formula	system	theory	remark	r(Ru-F) at the TS, bond formed [Å]	Al-F separation at the saddle point (bond broken in the reaction) [Å]	Ru-F separation at the saddle point (bond broken in the reaction) [Å]	lower bound on the magnitude of the transition-state imaginary frequency [cm⁻¹]
RuAl(110) with 4.0 F per nm² on its terrace	etch step *RuF + *F → RuF2(g) (the Ru is an adatom, and takes F from the terrace), 1.00 nm² cell	r²SCAN+rVV10	r2SCAN+rVV10's magnetism here may be an artefact	2.22	2.56	4.00	143